Simulation summary

delta′-strontium metasilicate (P2<sub>1</sub>/c), electron carriers by r²SCAN + SOC → Seebeck coefficient at 600 K (doping 1e+18 per cm³) -478 μV/K, Seebeck coefficient at 600 K (doping 1e+19 per cm³) -283 μV/K, Seebeck coefficient at 600 K (doping 1e+20 per cm³) -114 μV/K
rhombohedral Ba<sub>4</sub>ZrTi<sub>3</sub>O<sub>12</sub> (R-3m), electron carriers by r²SCAN + SOC → Seebeck coefficient at 600 K (doping 1e+18 per cm³) -573 μV/K, Seebeck coefficient at 600 K (doping 1e+19 per cm³) -377 μV/K, Seebeck coefficient at 600 K (doping 1e+20 per cm³) -197 μV/K, Seebeck coefficient at 600 K (doping 1e+21 per cm³) -96 μV/K
triclinic strontium lithium aluminum nitride (P-1), free holes by r²SCAN + SOC → Seebeck coefficient at 600 K (doping 1e+18 per cm³) 662 μV/K, Seebeck coefficient at 600 K (doping 1e+19 per cm³) 464 μV/K, Seebeck coefficient at 600 K (doping 1e+20 per cm³) 269 μV/K, Seebeck coefficient at 600 K (doping 1e+21 per cm³) 96 μV/K
rhombohedral Ba<sub>3</sub>Al<sub>3</sub>P<sub>5</sub> (R-3c), electron carriers by DFT-HSE06 → Seebeck coefficient at 600 K (doping 1e+18 per cm³) -672 μV/K, Seebeck coefficient at 600 K (doping 1e+19 per cm³) -474 μV/K, Seebeck coefficient at 600 K (doping 1e+20 per cm³) -276 μV/K, Seebeck coefficient at 600 K (doping 1e+21 per cm³) -87 μV/K